{"compound": "ordered SnS1.25Se0.75", "space_group": "R3m", "method": "r2SCAN", "elastic stiffness c44 [GPa]": 23.36, "ν (Hill average)": 0.234, "vL (polycrystal) [km/s]": 4.031, "aggregate shear-wave velocity VS [km/s]": 2.375, "θD^el [K]": 267.9}
{"compound": "ordered In0.2Ga0.4Al0.4As", "space_group": "R3m", "method": "PET-MAD-S 1.6 (machine-learned potential)", "elastic stiffness c44 [GPa]": 32.19, "ν (Hill average)": 0.257, "empirically predicted hardness HV [GPa]": 5.522, "vL (polycrystal) [km/s]": 4.862, "aggregate shear-wave velocity VS [km/s]": 2.779, "θD^el [K]": 318.9}
{"compound": "ordered Ga0.75Al0.25As0.75Sb0.25", "space_group": "P3m1", "method": "PBE", "remark": "doubtful", "elastic stiffness c44 [GPa]": 28.04, "ν (Hill average)": 0.295, "empirically predicted hardness HV [GPa]": 4.151, "vL (polycrystal) [km/s]": 4.453, "aggregate shear-wave velocity VS [km/s]": 2.401, "θD^el [K]": 271.6}
{"compound": "ordered Mg0.5Zn0.5Sn0.5Ge0.5O3", "space_group": "R3", "method": "MACE-MPA-0 (machine-learned potential)", "elastic stiffness c44 [GPa]": 51.62, "highest phonon frequency at q = 0 for the cell used in the calculation [cm⁻¹]": 616.9, "mixing enthalpy with respect to R3 MgZnGe2O6 and R3 MgZnSn2O6 [meV atom⁻¹]": 19.32, "ν (Hill average)": 0.306, "vL (polycrystal) [km/s]": 6.571, "aggregate shear-wave velocity VS [km/s]": 3.473}
{"compound": "ordered NaTa0.5Nb0.5O3", "space_group": "R3", "method": "PBE", "elastic stiffness c44 [GPa]": 43.38, "highest phonon frequency at q = 0 for the cell used in the calculation [cm⁻¹]": 897.5, "ν (Hill average)": 0.288, "vL (polycrystal) [km/s]": 5.746, "aggregate shear-wave velocity VS [km/s]": 3.138, "θD^el [K]": 451.6}
{"compound": "MgCdZnO3", "space_group": "P3m1", "method": "MACE-MPA-0+D3(BJ) (machine-learned potential)", "elastic stiffness c44 [GPa]": 20.95, "ν (Hill average)": 0.379, "vL (polycrystal) [km/s]": 5.395, "aggregate shear-wave velocity VS [km/s]": 2.386, "θD^el [K]": 337.2}
{"compound": "ScAlO3", "space_group": "R3c", "experimental value": "ScAlO3 (Pnma): longitudinal speed of sound 9.25 km/s (polycrystal, bulk density 4.15 g/cm3); ScAlO3 (perovskite, Pnma): transverse speed of sound 5.72 km/s (isotropic aggregate)", "method": "rigid-ion Morse (force field)", "elastic stiffness c44 [GPa]": 95.62, "ν (Hill average)": 0.285, "vL (polycrystal) [km/s]": 9.433, "aggregate shear-wave velocity VS [km/s]": 5.173, "θD^el [K]": 796.0}
{"compound": "Si3Ge2Sn", "space_group": "P3m1", "method": "GFN1-xTB (tight binding)", "elastic stiffness c44 [GPa]": 25.49, "ν (Hill average)": 0.315, "empirically predicted hardness HV [GPa]": 4.569}
{"compound": "PbSnSTe", "space_group": "R3m", "method": "PBEsol", "elastic stiffness c44 [GPa]": 49.16, "ν (Hill average)": 0.262, "vL (polycrystal) [km/s]": 3.588, "aggregate shear-wave velocity VS [km/s]": 2.039, "θD^el [K]": 222.1}
{"compound": "Sr2MnSnO6", "space_group": "P-3m1", "method": "SevenNet-l3i5 (machine-learned potential)", "elastic stiffness c44 [GPa]": 0.57, "highest phonon frequency at q = 0 for the cell used in the calculation [cm⁻¹]": 637.3, "ν (Hill average)": 0.380}
{"compound": "PbCdSeTe", "space_group": "R3m", "method": "LDA", "elastic stiffness c44 [GPa]": 29.61, "ν (Hill average)": 0.329, "vL (polycrystal) [km/s]": 3.366, "aggregate shear-wave velocity VS [km/s]": 1.701, "θD^el [K]": 189.6}
{"compound": "CoAl6", "space_group": "I4/mmm", "method": "EAM (force field)", "elastic stiffness c44 [GPa]": 37.07, "ν (Hill average)": 0.322, "vL (polycrystal) [km/s]": 6.128, "aggregate shear-wave velocity VS [km/s]": 3.139, "θD^el [K]": 417.3}
{"compound": "K2AlF5", "space_group": "P4/mmm", "method": "PET-MAD-S 1.6 (machine-learned potential)", "elastic stiffness c44 [GPa]": 15.84, "ν (Hill average)": 0.243, "vL (polycrystal) [km/s]": 5.050, "aggregate shear-wave velocity VS [km/s]": 2.944, "θD^el [K]": 385.6}
{"compound": "ordered InSe0.5S0.5", "space_group": "R3m", "method": "PET-MAD-S 1.6+D3(BJ) (machine-learned potential)", "elastic stiffness c44 [GPa]": 10.19, "ν (Hill average)": 0.277}
{"compound": "ferroelectric LiTaO3", "space_group": "R3c", "experimental value": "C44 96 GPa (single crystal, 298 K, constant electric field), Poisson's ratio 0.207 (trigonal, 298 K, Hill average of single-crystal elastic constants), longitudinal speed of sound 6.19 km/s (acoustic velocity for backward Brillouin scattering), transverse speed of sound 3.514 km/s (trigonal, 298 K, Hill average of single-crystal elastic constants), Debye temperature 527.6 K (trigonal, 298 K, from elastic constants, Hill average of single-crystal elastic constants)", "method": "MACE-MPA-0 (machine-learned potential)", "elastic stiffness c44 [GPa]": 86.71, "ν (Hill average)": 0.214, "vL (polycrystal) [km/s]": 5.635, "aggregate shear-wave velocity VS [km/s]": 3.400, "θD^el [K]": 505.3}
{"compound": "ordered In0.4Al0.6P0.4As0.6", "space_group": "R3m", "method": "PET-OMat-S (machine-learned potential)", "elastic stiffness c44 [GPa]": 30.66}
{"compound": "Hf3ZrCN3", "space_group": "R3m", "method": "PET-OMAD-S (machine-learned potential)", "elastic stiffness c44 [GPa]": 190.6}
{"compound": "MgZrO3", "space_group": "R-3", "method": "PBE", "elastic stiffness c44 [GPa]": 64.55, "highest phonon frequency at q = 0 for the cell used in the calculation [cm⁻¹]": 638.5, "ν (Hill average)": 0.290, "vL (polycrystal) [km/s]": 7.206, "aggregate shear-wave velocity VS [km/s]": 3.918, "θD^el [K]": 570.5}
{"compound": "MgGeBr6", "space_group": "R3", "method": "SevenNet-0+D3(BJ) (machine-learned potential)", "elastic stiffness c44 [GPa]": 2.46, "ν (Hill average)": 0.300}
{"compound": "GaSbP6", "space_group": "R3m", "method": "PET-OMAD-S (machine-learned potential)", "elastic stiffness c44 [GPa]": 33.37, "ν (Hill average)": 0.243, "vL (polycrystal) [km/s]": 4.836, "aggregate shear-wave velocity VS [km/s]": 2.818, "θD^el [K]": 349.8}
{"compound": "ordered In0.2Ga0.8As", "space_group": "I-4", "method": "PET-MAD-S 1.6+D3(BJ) (machine-learned potential)", "elastic stiffness c44 [GPa]": 48.76, "ν (Hill average)": 0.252, "empirically predicted hardness HV [GPa]": 5.651, "vL (polycrystal) [km/s]": 4.556, "aggregate shear-wave velocity VS [km/s]": 2.624, "θD^el [K]": 303.0}
{"compound": "Ti4HgPbC2", "space_group": "P-6m2", "method": "PET-OMAD-S (machine-learned potential)", "elastic stiffness c44 [GPa]": 58.89}
{"compound": "ordered Bi2Te0.5Se0.5", "space_group": "P-3m1", "method": "PET-OMat-S (machine-learned potential)", "elastic stiffness c44 [GPa]": 9.55, "ν (Hill average)": 0.367}
{"compound": "InGaNAs", "space_group": "P3m1", "method": "MACE-MPA-0 (machine-learned potential)", "elastic stiffness c44 [GPa]": 24.33}